First-principles data

Q: What does DFT (r2SCAN) give for an O atom (bonded to 1 In and 2 Ga at 1.83 to 2.11 Å) in amorphous In-Ga oxide (In:Ga = 1:2) (defect-free, quenched sample 8) (remark: such values missed their lab check; a learned potential made the glass)?
A: The NQCC C_Q for ¹⁷O is 5.05 MHz and the quadrupolar asymmetry is 0.35.

Q: What does LAK on r2SCAN geometries give for an O atom (bonded to 2 In and 2 Zn; 3.18 Å from the defect) at an O vacancy (charge +2; the missing O was bonded to 2 In and 2 Zn; nearest metals In at 2.2 Å, Zn at 2.5 Å, Zn at 2.5 Å, Zn at 2.9 Å and Zn at 3.2 Å) in non-crystalline In–Ga–Zn oxide with [In]:[Ga]:[Zn] = 5:1:6 (remark: such values missed their lab check; a learned potential made the glass; includes a lasting rearrangement of the glass)?
A: The NQCC C_Q for ¹⁷O is -2.36 MHz.

Task: estimate the DFT (r2SCAN) result for an O atom (neighbours Ga at 1.96 Å (which has 5 O), Zn at 2.06 Å (5 O), In at 2.11 Å (5 O), In at 2.32 Å (5 O); 2.42 Å from the defect) at an O vacancy (charge +2; the missing O was bonded to 2 In, 1 Ga and 1 Zn; nearest metals In at 2.1 Å, Ga at 2.2 Å, In at 2.3 Å, Zn at 2.6 Å and In at 3.2 Å) in amorphous In-Ga-Zn oxide (In:Ga:Zn = 2:3:1) (remark: such values missed their lab check; a learned potential made the glass; the sign means little, as η is near 1).
Answer: NQCC C_Q for ¹⁷O 2.23 MHz and quadrupolar asymmetry 0.86

Task: estimate the DFT (r2SCAN) result for an O atom (neighbours Zn at 1.79 Å (which has 3 O), Zn at 1.91 Å (4 O), Zn at 1.91 Å (4 O); 3.02 Å from the defect) at an O vacancy (charge 0; the missing O was bonded to 1 Ga and 2 Zn; nearest metals Ga at 1.5 Å, Zn at 1.5 Å, Zn at 2.2 Å, Zn at 3.2 Å and Zn at 3.6 Å) in amorphous Ga-Zn oxide (Ga:Zn = 1:5) (remark: such values missed their lab check; a learned potential made the glass).
Answer: NQCC C_Q for ¹⁷O 3.62 MHz and quadrupolar asymmetry 0.82

Q: What does HSE06 on r2SCAN geometries give for an O atom (bonded to 2 In and 2 Zn; 3.28 Å from the defect) at an O vacancy holding two H (charge +2; as one H on metal and a hydroxyl; the missing O was bonded to 3 In and 1 Zn; nearest metals In at 2.1 Å, In at 2.1 Å, Zn at 2.5 Å, In at 2.6 Å and Zn at 3.2 Å) in non-crystalline In–Ga–Zn oxide with [In]:[Ga]:[Zn] = 2:1:3 (remark: such values missed their lab check; a learned potential made the glass)?
A: The NQCC C_Q for ¹⁷O is -3.54 MHz.

Q: What does LAK on r2SCAN geometries give for an O atom (bonded to 4 In; 2.53 Å from the defect) at an O vacancy holding two H (charge 0; as two H on metals; the missing O was bonded to 3 In; nearest metals In at 2.0 Å, In at 2.3 Å, In at 2.5 Å, Zn at 2.9 Å and In at 3.4 Å) in a-In-Zn-O (cation ratio In:Zn = 5:1) (remark: such values missed their lab check; a learned potential made the glass)?
A: The NQCC C_Q for ¹⁷O is -2.71 MHz.

Task: estimate the LAK on r2SCAN geometries result for an O atom (bonded to 2 Ga and 1 Zn; 3.58 Å from the defect) at an O vacancy (charge 0; the missing O was bonded to 1 Ga and 3 Zn; nearest metals Zn at 1.6 Å, Zn at 1.6 Å, Zn at 1.9 Å, Ga at 2.2 Å and Ga at 3.2 Å) in a-Ga-Zn-O (cation ratio Ga:Zn = 1:1) (remark: such values missed their lab check; a learned potential made the glass).
Answer: NQCC C_Q for ¹⁷O 3.93 MHz

Task: estimate the HSE06 on r2SCAN geometries result for an O atom (bonded to 1 Ga and 3 Zn; 3.38 Å from the defect) at an O vacancy (charge 0; the missing O was bonded to 3 Ga; nearest metals Ga at 1.4 Å, Ga at 1.7 Å, Ga at 2.4 Å, Zn at 3.4 Å and Zn at 3.7 Å) in a-Ga-Zn-O (cation ratio Ga:Zn = 1:2) (remark: such values missed their lab check; a learned potential made the glass; includes a lasting rearrangement of the glass; the sign means little, as η is near 1).
Answer: NQCC C_Q for ¹⁷O -3.39 MHz

Q: What does HSE06 on r2SCAN geometries give for an O atom (bonded to 2 In and 1 Ga at 1.91 to 2.19 Å) in a-In-Ga-O (cation ratio In:Ga = 1:1) (defect-free, quenched sample 6) (remark: such values missed their lab check; a learned potential made the glass)?
A: The NQCC C_Q for ¹⁷O is 3.55 MHz.

Q: What does DFT (r2SCAN) give for an O atom (bonded to 2 Ga and 1 Zn at 1.84 to 1.92 Å) in amorphous Ga-Zn oxide (Ga:Zn = 5:1) (defect-free, quenched sample 5) (remark: such values missed their lab check; a learned potential made the glass)?
A: The NQCC C_Q for ¹⁷O is 4.76 MHz and the quadrupolar asymmetry is 0.58.

Q: What does DFT (r2SCAN) give for an O atom (bonded to 4 Zn; 2.72 Å from the defect) at interstitial H (charge -1; as H on metal; nearest metals Zn at 1.7 Å, Zn at 1.7 Å, Zn at 2.6 Å, Zn at 2.7 Å and Zn at 2.9 Å) in a-In-Zn-O (cation ratio In:Zn = 1:2) (remark: such values missed their lab check; a learned potential made the glass; usually not the lowest form at this charge; includes a lasting rearrangement of the glass)?
A: The NQCC C_Q for ¹⁷O is 2.75 MHz and the quadrupolar asymmetry is 0.08.

Task: estimate the LAK on r2SCAN geometries result for an O atom (bonded to 3 In and 1 Ga; to 2 In and 1 Ga without the defect; 3.42 Å from the defect) at an O vacancy holding one H (charge -1; as H on metal; the missing O was bonded to 3 In and 1 Ga; nearest metals In at 1.9 Å, Ga at 2.1 Å, In at 2.1 Å, In at 2.6 Å and In at 3.3 Å) in a-In-Ga-O (cation ratio In:Ga = 2:1) (remark: such values missed their lab check; a learned potential made the glass; the structure isn't a minimum in HSE06; it may ionize in a larger cell; metals trap two of the electrons, and in HSE06 such forms are almost never as stable as charge +1).
Answer: NQCC C_Q for ¹⁷O 2.78 MHz